Simulation summary

the ordered ZnS$_{0.2}$Se$_{0.6}$Te$_{0.2}$ (11$\bar{2}$0) surface (R3m) (6.0 Å film) was studied in HSE, where its calculated band gap E$_{g}$ equals 2.86 eV.
ordered Y$_{2}$PTe$_{0.25}$Se$_{0.75}$ (Imm2) was studied in GGA-PBEsol, where its DOS within ~0.4 eV of E$_{F}$ equals 0.369 states/eV per atom and its mixing enthalpy with respect to P63/mmc Y$_{2}$PTe and P63/mmc Y$_{2}$PSe equals 6.890 meV/atom.
PtCo$_{5}$Ir$_{2}$Ru$_{2}$ (C2/m) was studied in r²SCAN, where its DOS within ~0.4 eV of E$_{F}$ equals 1.081 states/eV per atom, its spin polarisation of the electronic states near the Fermi level equals -27.87 % and its largest local spin magnetic moment μ$_{spin}$ equals 2.032 μ_B.
Within GGA-PBEsol, V3Mo (Fm-3m) is found to have a DOS within ~0.4 eV of E$_{F}$ of 1.361 states/eV per atom.
A barium atom occupying a lanthanum lattice site (BaLa) in RhLaP (I4$_{1}$md) (1 in 10) was studied in r²SCAN, where its a-axis length equals 4.174 Å, its lattice constant c equals 14.30 Å, its ⟨d⟩ from the doped site to its 12 NNs equals 3.248 Å and its ΔV/V (per-atom volumes) equals 1.051 %.
Within GAM, a mercury atom occupying a cadmium lattice site (HgCd) (next to 4 Te) in ordered Mg$_{0.5}$Cd$_{0.5}$Se$_{0.25}$Te$_{0.75}$ (R3m) (1 in 8) (remark: doubtful: it includes the strain energy of another functional's geometry) is found to have an energy of substitution of 0.74 eV.
the Ta$_{4}$HfSi$_{3}$ (101) surface (I4/mcm) (6.8 Å film) was studied in r²SCAN, where its surface formation energy equals 2.10 J/m^2.
Within HSE, the RhRuTi$_{2}$ (110) surface (Fm$\bar{3}$m) (10.8 Å film) is found to have a calculated band gap E$_{g}$ of 0.00 eV.
Pd substituting for Au in Hf3Ir2Au3 (P-62m) (1 in 9) was studied in HSE (remark: doubtful: it includes the strain energy of another functional's geometry), where its energy of substitution equals -0.49 eV.
Within GGA-PBEsol, β-Co2As2O7 (C2/m) (remark: doubtful: it relaxed to a cell whose proportions differ from the given one's by over 8%) is found to have a wavenumber of the lowest-lying optical phonon at the Brillouin zone centre (negative if imaginary) of -78.73 cm^-1.
NbS$_{2}$ (niobium disulfide) (Cmcm) was studied in MS-PBEl, where its DOS within ~0.4 eV of E$_{F}$ equals 0.692 states/eV per atom.
Within r²SCAN, the Zr$_{2}$Hf (10$\bar{1}$0) surface (P6/mmm) (17.1 Å film) is found to have a work function φ of 3.19 eV.
Within GGA-PBEsol, ordered NaInAs$_{0.5}$P$_{0.5}$ (P$\bar{1}$) is found to have a directionally averaged hole effective mass (harmonic mean) of 0.441 m₀, a shear modulus (VRH average) of 14.38 GPa, a VRH Young's modulus of 37.54 GPa, a maximum phonon frequency at Γ (simulation cell) of 272.6 cm^-1, a mixing enthalpy with respect to C2/m NaInP and C2/m NaInAs of 0.813 meV/atom and a polycrystalline Poisson's ratio ν (Hill average) of 0.306.
A neutral barium vacancy (VBa) in TaBa$_{2}$As$_{3}$ (Cmcm) (24-atom cell) was studied in r²SCAN, where its DOS within ~0.4 eV of E$_{F}$ equals 0.189 states/eV per atom.
the Sn$_{2}$AuPd$_{8}$ (010) surface (Immm) (10.8 Å film) was studied in HSE (remark: doubtful: it includes the strain energy of another functional's geometry), where its surface formation energy equals 1.38 J/m^2.
the CuLa$_{3}$ (110) surface (P4/mmm) (5.1 Å film) was studied in DFT-LDA (remark: doubtful: it includes the strain energy of another functional's geometry), where its surface formation energy equals 0.88 J/m^2.